DFT results

Crystal, Space group, Method, Remark, Bulk modulus [GPa]
Gd-Pd-Cd-Sn compound Gd3Pd3CdSn2, #38, PET-OMat-S (machine-learned potential), -, 82
Ti-Cu compound TiCu4, #87, PBEsol, -, 163
ordered PbSi1.5Ge2.5, #44, PET-OMAD-S (machine-learned potential), -, 58
CsRb3Pd2H8, P-4, r2SCAN, -, 14
Al2InAs3, Cmc21, PBEsol, -, 67
Pd-Pt-Zn-Cd compound Pd3PtZnCd, #139, r2SCAN, -, 166
ordered Mg0.25Cd0.25Hg0.5Te, #160, PET-OMat-S+D3(BJ) (machine-learned potential), -, 39
TaMnFeSn, F-43m, PET-OMat-S (machine-learned potential), -, 217
Pd-Ni compound Pd3Ni2, #15, PBEsol, -, 208
ordered AlSiTe0.5Se0.5, #10, r²SCAN+rVV10, -, 35
Co-Ag-Cu-Al compound Co2AgCu2Al5, #8, PET-OMat-S (machine-learned potential), -, 121
potassium gold cadmium sulfide KAuCdS2, #13, PET-OMat-S (machine-learned potential), -, 19
Hf-Ti-Ru-Al compound Hf2TiRu4Al, #47, PBEsol, -, 220
ordered Ta0.25Nb0.75Sn2, #89, HSE06, -, 110
cesium potassium selenide CsKSe, #129, PET-OMat-S (machine-learned potential), -, 14
Ta2NbSe6H3, #8, r²SCAN+D3(BJ), -, 54
Pd-Sn compound Pd5Sn, #67, PBEsol, -, 188
Sc2ZrNiCu2Al3, #38, r2SCAN, -, 118
ZrSi3S8, #164, r²SCAN+D3(BJ), -, 42
ordered Zr0.25Ti0.75NiGe, #215, MACE-MPA-0+D3(BJ) (machine-learned potential), -, 154
W-Co-Cu-Ni compound W2Co3CuNi2, #5, SevenNet-0 (machine-learned potential), doubtful: it relaxed to a cell whose proportions differ from the given one's by over 8%, 260
K2SBrCl5, #107, PET-MAD-S 1.6+D3(BJ) (machine-learned potential), -, 20
Fe-Pd-Cu compound FePd3Cu, #63, EAM (force field), -, 169
beryllium zinc telluride BeZn3Te4, #215, PBEsol, -, 53
W-Pd compound WPd4, #87, EAM (force field), -, 159
LaIrSbO, #129, SevenNet-l3i5 (machine-learned potential), -, 76
Co-Ir-Cu-Al compound Co2IrCu3Al3, #42, PET-OMat-S (machine-learned potential), -, 161
NbAu5, P2/m, PBEsol, -, 179
BaMgAg2V2O8, P-3, PBEsol, -, 92
Sr2Ni4SiGe, P21/m, PET-OMat-S (machine-learned potential), -, 64
Cs2YbBr3Cl, #71, PBEsol, -, 19
MnFe2PtNi2, Pm, PBEsol, -, 182